{"formula": "InGaZnO4 (amorphous, quench rate = 270 K/ps)", "case": "O atom (bonded to 1 In, 1 Ga and 2 Zn; 3.98 Å from the defect) at interstitial H (charge +1; as a hydroxyl; nearest metals Zn at 2.4 Å, Zn at 2.6 Å, In at 2.7 Å, Ga at 3.0 Å and In at 3.0 Å)", "xc": "DFT (r2SCAN)", "remark": "such values missed their lab check; a learned potential made the glass; includes a lasting rearrangement of the glass", "¹⁷O C_Q [MHz]": 3.83, "ηQ": 0.59}